Within PBEsol, NiO in R-3m (uniaxial ε_[1-100] = +1.5%, ε⊥ = 0) is found to have a net spin moment of 0.00 μB per atom.
Within PBEsol, Pt7Mn3 in C2/m (AFM, alternating (010) planes) is found to have a net spin moment of 0.00 μB per atom.
Within HSEsol, SnFeAgSe4 in Imma (under biaxial strain of +2% in the (001) plane) is found to have a net spin moment of 0.14 μB per atom.
Within r2SCAN, Co3Pt2Cu in C2/m (-2.25% biaxial strain in the (001) plane, other dimensions held) is found to have a net spin moment of 1.03 μB per atom.
Ba2FeIr4Ge3 in P-4m2 was studied in r2SCAN, where its net spin moment equals 0.40 μB per atom.
NiCo3Ta2Si4 in P-4m2 was studied in PBEsol, where its net spin moment equals 0.06 μB per atom.
Within r2SCAN, Ni7Ir in Fm-3m (+1.5% uniaxial deformation along [001]) is found to have a net spin moment of 0.73 μB per atom.
Within SCAN+rVV10, CrMoSi3C5 in R3m is found to have a net spin moment of 0.21 μB per atom.
MoHfSr2O6 in Fm-3m (constrained to the Ba2HfMoO6 lattice) was studied in AM05 (remark: doubtful: the cells may be in different spin or electronic states, so their differences needn't come from the stated change), where its net spin moment equals 0.14 μB per atom.
Within HSE06, B2 TiAu in Pm-3m (at 7.5 GPa) (remark: doubtful) is found to have a net spin moment of 0.65 μB per atom.
Co4AgFe in Pmm2 was studied in OFR2, where its net spin moment equals 1.58 μB per atom.
Within LDA, Ni in Pm-3n is found to have a net spin moment of 0.54 μB per atom. Experiment gives Ni (Fm-3m) a saturation moment per atom of 0.616 μB (near 0 K).
SnCr2NiO6 in R3 (under biaxial strain of +0.75% in the (11-20) plane) was studied in r2SCAN, where its net spin moment equals 0.40 μB per atom.
Within PBEsol, Al4AgCo2 in R-3m (AFM, alternating (11-20) planes) is found to have a net spin moment of 0.00 μB per atom.
Within r2SCAN, CuPt4Ni3 in P4/mmm (+3% uniaxial deformation along [001]) is found to have a net spin moment of 0.51 μB per atom.
Within HSE12s, CoFe3Hf4 in P4/mmm is found to have a net spin moment of 0.80 μB per atom.